HSE06 gives the complex formed by Y incorporated on the Al sublattice and C incorporated on the Al sublattice (YAl–CAl) in alpha-Al2O3 (charge +2, spin 1/2, about C1 symmetry, nucleus: Y with 6 O at 2.02 to 2.38 Å, part of the defect, 4.23 Å from the atom with the most spin) an integrated spin magnetization in the atom's Voronoi volume of 0.001 electrons, a l = 1 component of the spin population in the atom's PAW sphere of 0.003 electrons, a d-projected spin magnetization within the atom's PAW sphere of 0.001 electrons and a f-orbital spin population in the atom's PAW sphere of 0.001 electrons.
r2SCAN with a full core hole gives an O atom (neighbours Ga at 1.87 Å (which has 4 O), In at 2.00 Å (4 O), In at 2.25 Å (5 O); 2.16 Å from the defect) at an O vacancy (charge +2; the missing O was bonded to 3 In and 1 Ga; nearest metals In at 2.3 Å, Ga at 2.4 Å, In at 2.6 Å, In at 2.8 Å and In at 3.8 Å) in a-In-Ga-O (cation ratio In:Ga = 1:1) (remark: such values missed their lab check; a learned potential made the glass) an O K-edge onset energy relative to that of the same atom in the defect-free cell of -0.76 eV and an E_centroid(with defect) − E_centroid(without defect) for the same atom's O K-edge absorption of -0.29 eV.
r²SCAN predicts that a Zn atom (bonded to 4 O; 3.67 Å from the defect) at an O vacancy with one H 2.2 Å away (charge -1; as H on metal; the missing O was bonded to 1 In and 3 Zn; the metals nearest to the vacant site are Zn at 1.5 Å, In at 1.9 Å, Zn at 2.4 Å, Zn at 2.5 Å and Zn at 3.7 Å) in In-Ga-Zn oxide (amorphous, 2:1:2 metal atomic ratio) (remark: not checked against measurements; a learned potential made the glass; metals trap two of the electrons, and in HSE06 such forms are almost never as stable as charge +1; without the cell's charged background, about 0.2 eV higher per unit of positive charge; with the core hole its sign may differ) has an initial-state Zn 1s binding energy relative to the average for zinc in the defect-free film of -0.06 eV and a Zn 1s binding energy shift in the initial-state approximation, relative to the same atom without the defect of 0.04 eV.
ωB97M-V/C-PCM//B3LYP-D4 predicts that the aqueous GeCl(OH)2-OGeH3 + H3PO4 reaction (Ge–O cleavage, GeO2 cluster model) (3 further explicit waters, etchant at 1 mol/L, associative path) (remark: this method missed its lab check; the change with temperature is unreliable) has a log10 of the per-bond transition state theory rate in s⁻¹ at 80 °C in 1 M etchant of 6.4 and a log10 of the per-bond transition state theory rate in s⁻¹ at 160 °C in 1 M etchant of 5.5.
r2SCAN+rVV10 on rev-vdW-DF2 geometries predicts that an ordered monolayer of the amine C4H11N (R-NH2 → RNH2*, R = butyl) on bare Au(111) substrate (remark: this kind of calculation missed its lab check; without the herringbone reconstruction; at one density or more, not every molecule is bonded to the surface) has a molecular areal density of lowest energy per molecule (candidates 3.92, 4.58 and 5.49) of 3.92 molecules/nm².
r2SCAN on HSE06 geometries predicts that Te incorporated on the O sublattice (TeO) in m-HfO2 (charge +1, spin 1/2, on the O site with 3 Hf at a mean 2.08 Å, about C1 symmetry, nucleus: O with 4 Hf at 2.08 to 2.33 Å, 2.84 Å from the atom with the most spin) (remark: this charge is never the stable one) has a CQ(¹⁷O) of -1.23 MHz and an integrated spin magnetization in the atom's Voronoi volume of 0.016 electrons.
LAK on r2SCAN geometries gives a Zn atom (bonded to 4 O; 3.40 Å from the defect) at interstitial H (charge -1; as a hydroxyl; nearest metals Zn at 2.4 Å, Zn at 2.4 Å, Zn at 2.7 Å, Zn at 2.7 Å and Zn at 3.0 Å) in amorphous In-Zn oxide (In:Zn = 1:5) (remark: such values missed their lab check; a learned potential made the glass; it may ionize in a larger cell; metals trap two of the electrons, and in HSE06 such forms are almost never as stable as charge +1; includes a lasting rearrangement of the glass) a zinc-67 quadrupolar coupling C_Q of -12.6 MHz.
r²SCAN gives vanadium (V, which isn't a vacancy) on Sn's site in rutile SnO2 (P42/mnm) (net spin 0 μB at charge +1 and 1 μB at charge 0) (remark: such energies were too low in their lab check) a vertical emission energy for radiative capture of an electron by the defect in charge state +1 of 0.23 eV, a vertical photoionization energy for electron emission from charge state 0 of 1.70 eV, a vertical PL energy, valence band hole captured by the defect at q = 0 of 0.07 eV and a vertical optical ionization energy, hole to the valence band, initial charge state +1 of 1.54 eV.
LDA predicts that ferroelectric orthorhombic (Pca2_1) Hf0.5Zr0.5O2 with 1.56% uncompensated oxygen vacancies (per O site) ((111) film at 0% biaxial strain, one quasi-random Hf16Zr16O63 cell, uniform polarization reversal with oxygen crossing the cation planes, through Pbcm) (remark: the same calculation in r2SCAN+rVV10 missed its lab check; real films switch at far lower fields) has an intrinsic coercive field for forward switching, from the steepest slope of the energy path of 16.0 MV/cm and a backward-switching intrinsic Ec, from the steepest gradient of the energy–polarization path of 16.3 MV/cm.
PBEsol on HSE06 geometries predicts that Ga on As's site next to Ga on As's site in zinc-blende GaAs (F-43m) (charge -1, spin 1/2, about C1 symmetry, nucleus: As with 4 Ga at 2.45 to 2.49 Å, 4.14 Å from the atom with the most spin) (remark: sensitive to the k-mesh; the isotropic part lacks core polarization; in a test radical the isotropic part was over 25% off the all-electron value) has an isotropic part of the ⁷⁵As hyperfine interaction of 22.0 MHz and a ⁷⁵As anisotropic HFCC (A∥ − A_iso)/2 of 14.0 MHz.
LAK on r2SCAN geometries predicts that crystalline InGaZnO4 (R3m) containing 4.9×10²⁰ cm⁻³ of substitutional Ge on 4% of the Ga positions (crystal with Ga and Zn in separate layers, periodic array of neutral dopants, at the undoped r2SCAN lattice, no spin-orbit coupling) (remark: not checked against measurements) has a Fermi energy measured from the bottom of the conduction band for rigid filling of the undoped host bands with as many electrons of 0.762 eV and a density of states at the Fermi energy for a rigid-band model of the pristine host with equal electron density of 1.2e+21 per eV per cm³.
PBE0-D3(BJ)/SMD//B3LYP-D4 gives the aqueous cleavage of the W-O bond of WO2(OH)-OWO2OH (a cluster model of WO3) by H3PO4 (no further explicit waters, etchant at 1 mol/L, a path on which the metal first binds the new group) (remark: this method missed its lab check; rough, as its top isn't a saddle; the metal has fewer neighbors than in many solids, so may react far more easily than its film; the metal may hold too few waters; ωB97M-V's barriers on metals are below measured ones; forms with a further bridge, which can be much lower, were left out) an activation free energy at 25 °C (largest rise from the reactants or any earlier minimum) of 24.9 kJ/mol and a log10 of the per-bond transition state theory rate in s⁻¹ at 25 °C in 1 M etchant of 8.4.
rev-vdW-DF2 predicts that the reaction HfH(cyclo[CCHCHCHCH])Cl* → Hf(cyclo[CCHCHCHCH])Cl* + H* on Hf/N-terminated HfN(100) has a Hf-H bond length in the transition state (breaking bond) of 3.35 Å, a magnitude of the TS imaginary frequency with the slab atoms held fixed of 371 cm⁻¹, a q_Bader(ads) at the TS of -1.00 e and a zero-point energy contribution to the forward activation barrier of -0.07 eV.
harmonic transition-state theory on RPBE//rev-vdW-DF2 predicts that the reaction (EtCp)* → cyclo[C(CHCH3)CHCHCHCH]* + H* on Al-terminated NiAl(100) has a log10 k_fwd (s⁻¹) at 200 °C of 5.0, a log10 k_fwd (s⁻¹) at 300 °C of 6.4, a log10 k_fwd (s⁻¹) at 400 °C of 7.4 and a log10 of the reverse rate coefficient in s⁻¹ per surface site at 300 °C, for unit coverages of the reacting species of 3.9.
B3LYP-D4/C-PCM with 12 explicit outer waters predicts that [Mn(C2H3N3)2(H2O)4]2+ in water (octahedral, sextet, ligand bound by 2 ring N, protonated at ring N ×2; ligand, in any protonation state: 1,2,4-triazole) has a mean coordination bond length ⟨Mn–N(ring)⟩ of 2.233 Å, an average Mn–OH₂ bond length of 2.247 Å, a number of solute–outer water hydrogen bonds with the solute as donor of 9 and a nHB accepted from outer-shell waters of 4.
HSE06 on r2SCAN geometries predicts that SnO2:V (P42/mnm, 4.17% of the Sn sublattice, [V] = 1.1×10²¹ cm⁻³) (periodic array of neutral dopants, at the undoped r2SCAN lattice, no spin-orbit coupling) (remark: not checked against measurements) has a total moment μ_tot per dopant of 1 Bohr magnetons, a V magnetic moment of 1.01 Bohr magnetons and a magnetic moment on the neighbours of V of -0.10 Bohr magnetons.
r²SCAN predicts that a Ga atom (bonded to 4 O; 3.54 Å from the defect) at an O vacancy holding one H (charge -1; as H on metal; the missing O was bonded to 1 In and 2 Ga; nearest metals Ga at 1.7 Å, Ga at 1.8 Å, In at 2.4 Å, Zn at 2.8 Å and Zn at 3.2 Å) in a-InGaZnO4 (remark: not checked against measurements; a learned potential made the glass; metals trap two of the electrons, and in HSE06 such forms are almost never as stable as charge +1; without the cell's charged background, about 0.2 eV higher per unit of positive charge; with the core hole its sign may differ) has an initial-state Ga 1s binding energy relative to the average for gallium in the defect-free film of -0.07 eV and a Ga 1s binding energy shift in the initial-state approximation, relative to the same atom without the defect of -0.01 eV.
rev-vdW-DF2//r2SCAN+rVV10 predicts that the etch step (*Ge)SiH2F + HF(g) + H2O(g) → *GeH + H2O(g) + SiH2F2(g) (HF breaking the last Si-Ge back bond, with H2O as the proton's relay) on H/Ge(111) at a coverage of one H on every top-layer Ge atom (1.25 nm² cell) (remark: r2SCAN+rVV10 missed its lab check on barriers) has an E_act (adsorbed reactants → TS) of 0.63 eV, a ΔE‡ measured from the separated reactants of -0.08 eV and a reverse activation barrier with respect to the adsorbed final state of 1.33 eV.
r2SCAN ΔSCF predicts that an O atom (neighbours Ga at 1.78 Å (which has 4 O), Zn at 1.91 Å (4 O), Zn at 1.94 Å (5 O); 3.29 Å from the defect) at an O vacancy holding one H (charge -1; as H on metal; the missing O was bonded to 2 Ga and 1 Zn; nearest metals Zn at 1.8 Å, Ga at 1.9 Å, Ga at 2.1 Å, Zn at 2.7 Å and Ga at 3.4 Å) in a-Ga-Zn-O (cation ratio Ga:Zn = 1:2) (remark: not checked against measurements; a learned potential made the glass; metals trap two of the electrons, and in HSE06 such forms are almost never as stable as charge +1; without the cell's charged background, about 0.2 eV higher per unit of positive charge) has a ΔEB(O 1s) with respect to the pristine-film O average of -0.45 eV.
LAK on r2SCAN geometries predicts that a Zn atom (bonded to 4 O; 2.82 Å from the defect) at interstitial H (charge -1; as a hydroxyl; nearest metals In at 2.5 Å, In at 2.5 Å, In at 2.7 Å, Zn at 2.8 Å and In at 2.9 Å) in a-In-Zn-O (cation ratio In:Zn = 1:1) (remark: such values missed their lab check; a learned potential made the glass; it may ionize in a larger cell; metals trap two of the electrons, and in HSE06 such forms are almost never as stable as charge +1; the sign means little, as η is near 1) has a zinc-67 quadrupolar coupling C_Q of 18.8 MHz.
r2SCAN+rVV10 predicts that the reaction Ge-S + H2S → Ge-SH + H-S of one molecule with one Ge-S bond in GeS2 (amorphous) (at one 2.21 Å bond picked as typical, with the attacked Ge bonded to 4 S, and the leaving S to 2 Ge at an angle of 98° to the bond, in the product) (remark: a learned potential made the glass) has an internuclear distance r between the attacked germanium and the leaving sulfur of 3.23 Å, an internuclear distance r between the attacked germanium and the sulfur of the attacking molecule of 2.24 Å, a separation between the incoming molecule's S and the transferred H of 4.49 Å and a leaving S–transferred H separation of 1.35 Å.
DD-r2SCAN predicts that C on O's site next to a vacancy of O in beta-Ga2O3 (C2/m) (on the O site with 4 Ga neighbours at a mean 2.01 Å and the O site with 3 Ga neighbours at a mean 1.87 Å, net spin 1 μB at charge +3 and 0 μB at charge +2) (remark: one charge is never the lowest (negative U); the pair isn't bound at some charges; the host also self-traps holes; such barriers missed their lab check, and real ones can be far lower) has a Marcus barrier for valence-band hole capture by the +2 charge state of 0.07 eV.
ωB97M-V/SMD//B3LYP-D4 with no outer waters gives [Cu(C4H4O5)(H2O)3]⁻(aq) (roughly seesaw, singlet, ligand bound by 1 carboxyl O, protonated at alcohol O; ligand, in any protonation state: L-malate) a HOMO energy of -8.129 eV, a LUMO eigenvalue (state may have diffuse character) of 0.644 eV, a continuum-model energy of solvation of -350.6 kJ/mol and a μ about the COM of 19.04 D.
r2SCAN with half a core hole predicts that an O atom (neighbours Ga at 1.87 Å (which has 5 O), Ga at 1.92 Å (3 O), Zn at 1.93 Å (4 O); 3.07 Å from the defect) at an O vacancy (charge 0; the missing O was bonded to 3 Ga; nearest metals Ga at 1.6 Å, Ga at 1.7 Å, Ga at 2.4 Å, Ga at 2.8 Å and Zn at 3.1 Å) in a-Ga-Zn-O (cation ratio Ga:Zn = 2:1) (1 eV broadening, energy scale calibrated to ZnO's measured peak) (remark: not checked against measurements; a learned potential made the glass; includes a lasting rearrangement of the glass) has a maximum cross-section σ_max of the 1st of 2 O K-edge absorption peaks of 1.35 Mb and a peak absorption cross section at the oxygen K edge (2nd peak out of 2) of 0.78 Mb.
PBEsol on rescaled r2SCAN geometries gives C at an interstitial site (C_i) in Al2 Pt1 (Fm-3m) (C takes a site of Pt and pushes that atom out, under 1 bar each of CH4 and H2, if no compound forms) (remark: not checked against measurements; the lowest interstitial has a host atom off its site, which may take a high barrier to reach; in the undisturbed crystal it would dissolve less, bind to vacancies more strongly and perhaps move faster) a log₁₀ solubility of C (C/host atomic ratio) at 100 °C of -34.6, a log₁₀ solubility of C (C/host atomic ratio) at 400 °C of -16.1 and a log₁₀ solubility of C (C/host atomic ratio) at 800 °C of -7.3.
harmonic transition-state theory on rev-vdW-DF2 gives the surface step Ru(C2H5)Cl3* + H* → RuCl3* + C2H6* on the Al/Ru-terminated (110) face of RuAl (remark: this method missed its lab check on barriers; the saddle is only one stage's, and another may be higher; DFT didn't follow the whole path) a log10 of the forward rate constant in site⁻¹ s⁻¹ at 200 °C and unit coverages of 3.9, a log10 of the forward rate constant in site⁻¹ s⁻¹ at 300 °C and unit coverages of 5.6, a log10 of the forward rate constant in site⁻¹ s⁻¹ at 400 °C and unit coverages of 6.8 and a log10 of the reverse rate coefficient in s⁻¹ per surface site at 300 °C, for unit coverages of the reacting species of 9.6.
r2SCAN+rVV10//rev-vdW-DF2 gives the reaction IrO(MeCp)* → Ir(MeCp)* + O* on Ir(100) (remark: this method puts whole depositions too far uphill; an adsorbate's ring lies on the surface, and has nearly left its metal) a surface reaction energy ΔE, each adsorbate in its own cell of -0.46 eV.
RPBE on rescaled r2SCAN geometries predicts that a freestanding 1.21 nm (110) film of Rh (Fm-3m) (9 atomic layers, with 9.8 H atoms/nm² adsorbed in an ordered layer on the top face) (remark: functionals differ widely on its moments) has a N(EF) per atom of the conductor of 1.51 states/(eV atom).
CCSD(T)//ωB97X-D3(BJ) gives the gas-phase dissociative ionization e⁻ + AsMe2(NEt2) → AsMe(NEt2) + CH3⁺ + 2 e⁻ (remark: not checked against measurements) a thermochemical reaction threshold ΔE(0 K) of 12.40 eV.
DD-PBE0 on HSE06 geometries gives the complex formed by N incorporated on the O sublattice and Al incorporated on the Hf sublattice (NO–AlHf) in ordered Hf0.5Zr0.5O2 (Pc) (polar orthorhombic phase, Hf and Zr in alternate (001) planes, charge +3, spin 1/2, on the O site with 2 Hf and 1 Zr at a mean 2.11 Å, about C1 symmetry, nucleus: Zr with 7 O at 2.05 to 2.32 Å, 3.11 Å from the atom with the most spin) (remark: the isotropic part is numerically unsure by about 3 MHz; the isotropic part lacks core polarization) a ⁹¹Zr Fermi contact term A_iso of -13.8 MHz.
RPBE ΔSCF on r2SCAN+rVV10 geometries predicts that a Br atom (in Br4Ti; bonded to Ti, and to Mo of the surface; one of 2 alike) of reacted TiBr4 (split into Br2Ti (on Mo) and 2 × Br (on Mo)) on adsorbate-free Mo(110) (coverage 0.89 per nm²) (remark: not checked against measurements; other products may be lower) has a BE(Br 3d5/2) + Φ(adsorbate-free surface) − BE(Br 3d5/2, Br bonded to Ti in TiBr4 gas) of -2.12 eV.
HSE06 on r2SCAN+rVV10 geometries gives Ce-substituted Pca2₁ ZrO2, 12.5% of cation sites ((111) film at 0% biaxial strain, one quasi-random Zr28Ce4O64 cell, uniform polarization reversal through the tetragonal structure) (remark: not checked against measurements) a ΔEsw (switching barrier) of 24.6 meV per formula unit.